Al3Ga2PSb4 [R3m] by HSE06 => cell volume per atom 27.3 A^3/atom
MgLaMn2Al [I-4m2] by optB88-vdW => formation energy 0.06 eV atom⁻¹
AlSnTe3 (aluminum tin telluride) [P-31m] by SCAN (remark: doubtful: it includes the strain energy of another functional's geometry) => formation energy -0.24 eV atom⁻¹
Mg4SiSn [P4/mmm] by HSE06 => formation energy -0.20 eV atom⁻¹
D022 Ni3V, +1.5% biaxial strain parallel to (001), zero out-of-plane strain by r2SCAN => calculated electronic band gap 0.00 eV
InTi4C2As [P-6m2] by HSE06 => density of states N(E) averaged over approximately E_F ± 0.2 eV 0.386 states/eV per atom
HfBC [P63/mmc] by PET-OMat-S (machine-learned potential) (remark: without LO-TO splitting) => highest optical phonon frequency at Γ 874 cm^-1
Ti6AgAu [Pm-3] by HISS => polycrystalline longitudinal elastic wave velocity v_l 5.540 km s⁻¹, transverse sound velocity v_t of the polycrystalline aggregate 2.855 km s⁻¹, Debye characteristic temperature from elastic data 374.4 K
Ti2PtNiGe2 (titanium platinum nickel germanide) [R3m], ε_[0001] = +2%, uniaxial by r2SCAN => elastic strain energy 4.606 meV per atom, uniaxial normal stress (compression negative) 4.525 GPa
TlLiGeF6 [P312] by LC-ωPBE => calculated direct gap E_g,dir 11.72 eV, isotropic shear modulus μ (Hill approximation) 11.62 GPa, Hill-averaged Young's modulus 30.51 GPa, elastic modulus C11 46.86 GPa, elastic modulus C12 20.03 GPa, elastic modulus C13 16.46 GPa
LiAlI4 (lithium aluminum iodide) [I-4] by r2SCAN => ρ 3.624 g/cm³, mean NN distance 2.596 angstrom, unit-cell edge length a 6.552 angstrom, length of lattice vector c 11.56 angstrom, mean bond length between the Li site and its 4 nearest neighbours 2.791 angstrom
ScTaO4 (scandium tantalum oxide) [Cmc21] by PBEsol => formation energy -3.13 eV atom⁻¹
InMgTlI2Br4 [C2] by AM05 => direction-averaged optical dielectric constant 4.194, orientationally averaged refractive index in the long-wavelength limit 2.048
K2Li2PtO4 (potassium lithium platinum oxide) [C2/m] by PBEsol => Debye characteristic temperature from elastic data 395.2 K
VPt3 [Pm-3m], +2% uniaxial strain along [111], other dimensions held by PBEsol => density of states N(E) averaged over approximately E_F ± 0.2 eV 1.101 states/eV per atom, spin polarisation near the Fermi level 74.24 %, maximum atom-resolved spin moment 1.447 Bohr magnetons, elastic strain energy 8.248 meV per atom, uniaxial normal stress (compression negative) 8.767 GPa; vs expt.: unstrained VPt3 (phase not stated): ordered moment 1 μB (for V, 1.7 K, atomically ordered)
Zr4O2SbS [P-6m2] by SevenNet-0 (machine-learned potential) => isotropic shear modulus μ (Hill approximation) 41.26 GPa, Hill-averaged Young's modulus 113.0 GPa, elastic modulus C11 178.6 GPa, elastic modulus C12 91.69 GPa, elastic modulus C13 141.3 GPa, elastic modulus C33 281.5 GPa